Calculated properties

Formula  Symmetry  Theory  Remark  Energy of mixing from SnO2 and SnS2 in the Pbcn structure [meV/atom]
SnSO  Pna21, no. 33  PBE  doubtful: the cell and its end members may not have kept one structure  182.6